Computed values

lanthanum copper tungsten oxide LaCuW₂O₈ [P1̄], fluorine at the oxygen position (F(O)) (site 7 of 8), sublattice concentration 1/16
functional: hybrid DFT (HSE06)
calculated largest Eg near the Fermi energy: 1.675 eV
calculated occupied-unoccupied gap: 1.675 eV
total magnetic moment per cell: 1 μB
largest atomic spin magnetic moment: 0.426 μB

FrAgSnCl₅F [P1]
functional: DFT-PBEsol
average high-frequency dielectric constant: 2.868
long-wavelength refractive index n∞ averaged over polarisation directions: 1.693

calcium bismuth oxide CaBi₂O₄ [C2/m], (001) face, 18.3 Å thick film
functional: DFT (r2SCAN)
calculated band-gap energy: 2.4 eV

Sc₂SbSe (112̄0) [P6̄m2], 9.8 Å thick film
functional: rev-vdW-DF2
workfunction: 4.1 eV

Sr2InAu3Sn4 [P-4m2]
functional: DFT (r2SCAN)
density: 8.738 g/cm³
average nearest-neighbor distance: 2.915 angstrom
mean nearest-neighbour (NN) distance of tin for a coordination number of 4: 2.833 angstrom

In-Sn compound In₃Sn₅ [Pmmm], neutral tin-on-indium antisite defect (Sn(In)) (next to 2 In and 10 Sn), 32-atom simulation cell, Sn-rich chemical potentials
functional: PET-OMat-S (machine-learned potential)
remark: doubtful: it relaxed to a cell whose proportions differ from the given one's by over 8%
defect formation energy: 0.1 eV

InB₃P₄ [P4̄m2], selenium at the phosphorus position (Se(P)) (next to 4 B), dopant: Se, 6.25%
functional: DFT (LDA)
density of states within about 0.4 eV of the Fermi energy: 0.156 states/eV per atom

Mg2CdY3PtCu2 [Amm2]
functional: PET-OMat-S (machine-learned potential)
volume per atom: 22 Å³/atom

titanium iron phosphide TiFeP [P6̄2m], (101̄0) face, 5.1 Å thick film
functional: optB86b-vdW+SOC
net magnetic moment μ: 0.3 μ_B/atom

Nb2V2C3 [C2/m], (001) surface, 14.9 Å film
functional: HSE03
remark: doubtful: it includes the strain energy of another functional's geometry
surface energy: 2.4 J/m²

Ba-Ni-Zn compound BaNi₂Zn₃ [Cmcm]
functional: DFT (r2SCAN)
ΔHf: -0.2 eV atom⁻¹

LiYF4 [I41/a], Sc substituting for Y, 1 in 4
functional: r2SCAN0
calculated largest Eg near the Fermi energy: 10.19 eV
calculated occupied-unoccupied gap: 10.19 eV
experimental value: undoped LiYF4 (I41/a): optical gap 10.7 eV (single crystal, reflection spectra)